[PBE linear response] MoCl3 (P63/mcm), transition: Néel: Curie-Weiss temperature by linear response = -317 K, magnon bandwidth by linear response = 128 meV, magnon speed by linear response = 63.8 km/s
[PBE+U linear response] manganese germanium nitride (MnGeN2) (I-42d), transition: Néel: Curie-Weiss temperature by linear response = -805 K, magnon bandwidth by linear response = 75 meV, magnon speed by linear response = 25.1 km/s
[PBE linear response] Fe2CoRh (Fm-3m), transition: Curie: Curie-Weiss temperature by linear response = 1137 K, magnon bandwidth by linear response = 927 meV
[r2SCAN linear response] CuFe5S8 (C2): Curie-Weiss temperature by linear response = -1892 K
[r2SCAN linear response] Mn2SeS (P-6m2), transition: Néel: Curie-Weiss temperature by linear response = -872 K, magnon bandwidth by linear response = 79 meV, magnon speed by linear response = 37.1 km/s
[PBE linear response] MnCoB (P-62m), transition: Curie: Curie-Weiss temperature by linear response = 1108 K, magnon bandwidth by linear response = 906 meV
[PBE+U linear response] KNiCrF6 (F-43m), transition: Curie: Curie-Weiss temperature by linear response = 163 K, magnon bandwidth by linear response = 80 meV, spin-wave stiffness by linear response = 89 meV Å²
[r2SCAN linear response] NaFeAs (P4/nmm), transition: Néel: Curie-Weiss temperature by linear response = -681 K, magnon bandwidth by linear response = 278 meV, magnon speed by linear response = 82.7 km/s
[PBE linear response] Mn3Os (I4/mmm), transition: Néel: Curie-Weiss temperature by linear response = -1095 K
[r2SCAN linear response] RbCoF4 (P21/c), transition: Néel: Curie-Weiss temperature by linear response = -354 K, magnon bandwidth by linear response = 52 meV, magnon speed by linear response = 21.2 km/s
[PBE linear response] Mn2NiAuSb2 (P-4m2), transition: Curie: Curie-Weiss temperature by linear response = 451 K, magnon bandwidth by linear response = 69 meV
[PBE+U linear response] Mn2MoCl7 (P1), transition: Curie: Curie-Weiss temperature by linear response = -79 K